Computed values

According to HSE06 on r2SCAN geometries, an O atom (neighbours Ga at 1.82 Å (which has 4 O), Zn at 1.89 Å (4 O), Zn at 1.90 Å (4 O); 2.8 Å from the defect) at an O vacancy (charge +1; the missing O was bonded to 2 Ga and 2 Zn; nearest metals Zn at 1.6 Å, Ga at 1.8 Å, Ga at 2.3 Å, Zn at 2.4 Å and Ga at 3.4 Å) in non-crystalline In–Ga–Zn oxide with [In]:[Ga]:[Zn] = 1:3:2 (remark: not checked against measurements; a learned potential made the glass; this form is never the stable one in HSE06) has a ¹⁷O isotropic hyperfine coupling constant of -39.2 MHz, a principal ¹⁷O hyperfine coupling constant of smallest magnitude of -28.1 MHz, a principal ¹⁷O hyperfine coupling constant of intermediate magnitude of -28.3 MHz and a ¹⁷O hyperfine principal value (largest in magnitude) of -61.4 MHz. According to HSE06, Al on Si's site next to interstitial Cr in diamond cubic Si [Fd-3m] (charge 0, spin 5/2, about C3v symmetry, nucleus: Al with 4 Si at 2.36 to 2.49 Å and 1 Cr at 2.51 Å, part of the defect, 2.51 Å from the atom with the most spin) (remark: the isotropic part lacks core polarization) has an isotropic hyperfine parameter a for ²⁷Al of -7.76 MHz and a b(²⁷Al) = (A∥ − A_iso)/2 of 0.17 MHz. At the r²SCAN level, Ca-doped polar orthorhombic Hf0.5Zr0.5O2 (Pca2₁) with Ca on 6.25% of cation sites and charge-compensating vacancies on 3.12% of O sites (stress-free boundary conditions, one quasirandom Hf15Zr15Ca2O62 simulation cell, whole-cell polarization switching that swaps polar and spacer layers) (remark: the same calculation in r2SCAN+rVV10 missed its lab check; real films switch at far lower fields) shows a forward-switching intrinsic Ec, from the steepest gradient of the energy–polarization path of 8.0 MV/cm and an intrinsic Ec from the steepest slope of the path (backward) of 4.0 MV/cm. At the B2GP-PLYP-D3(BJ)//ωB97X-D3(BJ) level, the gas-phase bond fission of TaF2Cl3 yielding TaFCl3 + F (remark: not checked against measurements) shows an energy required to break the bond at T = 0 K of 5.62 eV. At the r2SCAN+rVV10 level, a full inhibitor layer of butanoic acid (bound by nPrCOOH + OH* → C4H7O2* + H2O) on amorphous HfO2 with 6.7 OH/nm² (1.19 nm² surface unit cell, packing density 5.0 molecules/nm²) (remark: one patch of a glass that a learned potential made) shows an average length of the O–Hf bonds anchoring the molecules to the surface of 2.21 angstrom, an average length of the C–Hf bonds anchoring the molecules to the surface of 2.71 angstrom, a mean qB of the largest adsorbed fragment of each molecule of -0.75 e and a change in the cell's dipole moment from the uninhibited surface (positive if its positive end points outward) of 0.45 e Å. At the HSE06 level, Sb on P's site in zinc-blende InP [F-43m] (neutral) shows an antimony–indium distance for the 4 closest indium neighbors of 2.74 angstrom and a stretching force constant between antimony and each of its 4 nearest indium atoms of 6.4 eV/Å². At the optB88-vdW//r2SCAN+rVV10 level, the reaction C2H3O2* → CH3* + CO2 at a full inhibitor layer of acetic acid (bound by AcOH → C2H3O2* + ½ H2; 7.6 per nm²) on clean Ru(0001) (in-plane cell area 1.57 nm²) (remark: r2SCAN+rVV10 missed its lab check on layers' densities and losses; other bonds change too; the gaseous product is hardly bound there) shows a heat of reaction at the DFT energy level (ΔE), to adsorbed products of 3.09 eV. At the PBEsol level, a stack of amorphous HfO2 between TaN(001) electrodes with 4.8 more O per nm² (remark: one small model of the interface) shows a Bader electrons gained by the electrode per unit interface area of -5.42 per nm². At the r²SCAN level, an In atom (neighbours O at 2.05, 2.07, 2.11, 2.18, 2.58 and 2.58 Å; nearest metal In at 3.32 Å; 3.31 Å from the defect) at interstitial H (charge 0; as H on metal; nearest metals Zn at 1.7 Å, Zn at 2.3 Å, Ga at 2.9 Å, Ga at 3.2 Å and Ga at 3.3 Å) in non-crystalline In–Ga–Zn oxide with [In]:[Ga]:[Zn] = 3:2:1 (remark: a learned potential made the glass; the structure isn't a minimum in HSE06; this form is never the stable one in HSE06) shows a site-projected s spin magnetisation (PAW sphere) of -0.001 electrons, a l = 1 projected spin population in the atom's PAW augmentation sphere of -0.001 electrons and a d-projected spin population within the atomic PAW sphere of 0.000 electrons. At the LAK on r2SCAN geometries level, an O atom (bonded to 1 In, 1 Ga and 2 Zn; 2.88 Å from the defect) at an O vacancy (charge 0; the missing O was bonded to 2 In, 1 Ga and 1 Zn; nearest metals Zn at 1.8 Å, In at 1.8 Å, Ga at 2.3 Å, In at 2.6 Å and Zn at 3.3 Å) in non-crystalline In–Ga–Zn oxide with [In]:[Ga]:[Zn] = 1:3:6 (remark: such values missed their lab check; a learned potential made the glass; it may ionize in a larger cell) shows an electric quadrupole coupling constant C_Q of the O-17 nucleus of -2.58 MHz. According to r2SCAN+rVV10//rev-vdW-DF2, the reaction MoO2Cl2* → MoOCl2* + O* on Si-terminated tetragonal MoSi2(112) precovered with 7.3 H per nm² (1.24 nm² cell) (remark: the same calculation in rev-vdW-DF2 missed its lab check on clean surfaces' barriers; the surface itself rearranges; the layer rearranges into a higher form than its reference, and a lower one may exist; the clean surface was searched harder than the layer) has a ΔETS relative to the clean surface (gas-phase reference for both) of 0.39 eV. At the ωB97M-V without VV10//ωB97X-D3(BJ) level, gaseous WOCl4(OH2) (name: aquatetrachlorooxotungsten) (remark: not checked against measurements) shows a static isotropic electronic polarizability α_iso of 17.0 Å³.